Computed values

Calculations on a surface Ni atom (bonded to 9 Ni, and to Cl and Mo of the adsorbate; 0.1 Å above the adsorbate-free surface's top heavy atom; one of 2 alike) beside the adsorbed product of the step MoCl5 → MoCl4* + Cl* on pristine Ni(111) (coverage 1.20 per nm²) with PBEsol ΔSCF on r²SCAN+rVV10 geometries (remark: its lab check passed, but had no case like this; the product may have lower forms; about the mean of a spin-split line) yield an EB(Ni 2p3/2) − EB(substrate Ni 2p3/2) of -0.12 eV. With PBEsol ΔSCF on r²SCAN+rVV10 geometries, we obtain for a surface Ni atom (bonded to 4 Si, and to C and Al of the adsorbate; 0.3 Å above the adsorbate-free surface's top heavy atom) beside intact adsorbed AlMe2(OiPr) on pristine (010) facet of Pnma NiSi (smallest lattice constant b) (coverage 0.44 per nm²) (remark: its lab check passed, but had no case like this; the thin slab distorts; the surface is metastable, as it has a lower form; at best metastable, as a reacted form is lower) an EB(Ni 2p3/2) − EB(substrate Ni 2p3/2) of -0.79 eV.